Computed values

Task: estimate the HSE result for an As-on-Se substitution (site 1 of 2) in FrCrSe2 in R3m, no. 160 (on 1 of 14 sublattice sites).
Answer: net μ_spin per cell 20 μB and maximum atom-resolved spin moment 3.279 μB

Task: estimate the r²SCAN result for a neutral In vacancy (site 1 of 3) in ScInN2 in P4mm (48-atom cell) (remark: doubtful: the moment doesn't fit the electron count, so bands are partly filled on this k-mesh).
Answer: net μ_spin per cell 1.921 μB and maximum atom-resolved spin moment 0.212 μB

Q: What does r²SCAN give for Nb substituting for Ca in CaGe2O5 in P-1 (25% Nb) (remark: doubtful: the moment doesn't fit the electron count, so bands are partly filled on this k-mesh)?
A: The net μ_spin per cell is 2.088 μB and the maximum atom-resolved spin moment is 1.169 μB.

Task: estimate the GAM result for a Gd-on-Ti substitution in Ruddlesden-Popper distrontium titanate in I4/mmm, no. 139 (on 1 of 5 sublattice sites).
Answer: net μ_spin per cell 6 μB and maximum atom-resolved spin moment 6.628 μB

Task: estimate the LDA result for a Ge-on-As substitution (site 1 of 2) in Al3PAs2 in P63mc, no. 186 (on 1 of 16 sublattice sites) (remark: doubtful: the moment doesn't fit the electron count, so bands are partly filled on this k-mesh).
Answer: net μ_spin per cell 0.555 μB and maximum atom-resolved spin moment 0.212 μB

Q: What does LDA give for an Au-on-Cd substitution (site 1 of 2) in ordered Mg0.625Cd0.375S in P-4, no. 81 (on 1 of 6 sublattice sites) (remark: doubtful: the moment doesn't fit the electron count, so bands are partly filled on this k-mesh)?
A: The net μ_spin per cell is 0.841 μB and the maximum atom-resolved spin moment is 0.229 μB.

Task: estimate the r2SCAN+D3(BJ)-ATM result for a neutral Zn antisite on the Al site (site 2 of 2) in ZnAl2SnO6 in R3, no. 146 (40 atoms/cell).
Answer: net μ_spin per cell 1 μB and maximum atom-resolved spin moment 0.105 μB

Task: estimate the GGA-PBEsol result for a Hf-on-Sr substitution in scheelite-type strontium molybdate(VI) in I41/a, no. 88 (on 1 of 4 sublattice sites) (remark: doubtful: it relaxed to a cell whose proportions differ from the given one's by over 8%).
Answer: net μ_spin per cell 0.798 μB and maximum atom-resolved spin moment 0.567 μB